Computed values

Task: estimate the PET-OMat-S (machine-learned potential) result for AgRh2Ge [P4/mmm].
Answer: formation energy -0.09 eV/atom

Q: What does r2SCAN give for Au2Pt4CdMg5 [I4/mmm]?
A: The formation energy is -0.72 eV/atom.

Task: estimate the PET-OMAD-S (machine-learned potential) result for Mg2Sb2S4BrCl [Cm].
Answer: formation energy -0.99 eV/atom

Q: What does r2SCAN give for KLi2SbSe2S2 [Fmm2]?
A: The formation energy is -1.00 eV/atom.

Q: What does SevenNet-l3i5 (machine-learned potential) give for PtFe3B2 [Fmm2]?
A: The formation energy is -0.24 eV/atom.

Q: What does PBEsol give for AlIrNb6 [Pm-3]?
A: The formation energy is -0.34 eV/atom.

Task: estimate the HSE06 result for AlPt2MgSr [I-4m2].
Answer: formation energy -0.96 eV/atom

Q: What does HSE06 give for Ag3PS4 [I-42m]?
A: The formation energy is -0.27 eV/atom.

Q: What does AM05 give for TiNaK2OF5 [I4mm]?
A: The formation energy is -3.11 eV/atom.

Task: estimate the SevenNet-l3i5+D3(BJ) (machine-learned potential) result for Y3LaO4F4 [I4mm].
Answer: formation energy -3.93 eV/atom

Q: What does HSE06 give for Nb4GaGeC2 [P-6m2] (remark: doubtful: it includes the strain energy of another functional's geometry)?
A: The formation energy is -0.67 eV/atom.

Task: estimate the PET-OMat-S (machine-learned potential) result for RhIrBaB2 [I-4m2].
Answer: formation energy -0.49 eV/atom

Task: estimate the vdW-DF result for Cd2RuZr3 [P4/mmm].
Answer: formation energy -0.29 eV/atom

Task: estimate the HSE06 result for TiZr2HfN4 [Pmmm] (remark: doubtful: it includes the strain energy of another functional's geometry).
Answer: formation energy -1.78 eV/atom

Task: estimate the optB88-vdW result for Mg3Hf2Ru [P4/mmm] (remark: doubtful: it includes the strain energy of another functional's geometry).
Answer: formation energy -0.16 eV/atom

Task: estimate the HSE06 result for In2Ti6O [Fm-3m].
Answer: formation energy -0.77 eV/atom

Task: estimate the MACE-MPA-0+D3(BJ) (machine-learned potential) result for Cd2Sc3InO8 [R-3m].
Answer: formation energy -2.68 eV/atom

Q: What does MACE-MPA-0 (machine-learned potential) give for Rh2ZnGe [Fm-3m]?
A: The formation energy is -0.51 eV/atom.

Task: estimate the r2SCAN result for In2PBi [P3m1].
Answer: formation energy -0.13 eV/atom

Task: estimate the r2SCAN result for SnPdSc [F-43m].
Answer: formation energy -0.88 eV/atom

Task: estimate the SCAN result for Ag5Pt [P4/mmm] (remark: doubtful: it includes the strain energy of another functional's geometry).
Answer: formation energy 0.00 eV/atom

Task: estimate the optB88-vdW result for HgPb4S2Se3 [R3m] (remark: doubtful: it includes the strain energy of another functional's geometry).
Answer: formation energy -0.34 eV/atom

Q: What does SevenNet-l3i5 (machine-learned potential) give for CuPb2O2F2 [I4/mmm]?
A: The formation energy is -1.45 eV/atom.

Task: estimate the LDA result for Al2Pd3 [I4/mmm] (remark: doubtful: it includes the strain energy of another functional's geometry).
Answer: formation energy -0.86 eV/atom

Q: What does PBEsol give for LaTe2 [C2/m]?
A: The formation energy is -1.26 eV/atom.

Task: estimate the r2SCAN result for VCu2Te2S2 [Cmm2] (remark: doubtful: it includes the strain energy of another functional's geometry).
Answer: formation energy -0.44 eV/atom

Task: estimate the optB86b-vdW result for RhW [Pmma].
Answer: formation energy -0.17 eV/atom

Q: What does SevenNet-0 (machine-learned potential) give for VW2TaP4 [C2]?
A: The formation energy is -0.63 eV/atom.

Q: What does r2SCAN give for Ga2ScMg [P4/mmm]?
A: The formation energy is -0.50 eV/atom.

Q: What does AM05 give for Si5C3SnGe [Cm] (remark: doubtful: it includes the strain energy of another functional's geometry)?
A: The formation energy is 0.15 eV/atom.

Task: estimate the r2SCAN+rVV10 result for SiSbTe3 [P21/m].
Answer: formation energy 0.01 eV/atom

Q: What does PET-OMAD-S (machine-learned potential) give for AlSe [R3m] (remark: doubtful: it includes the strain energy of another functional's geometry)?
A: The formation energy is -0.66 eV/atom.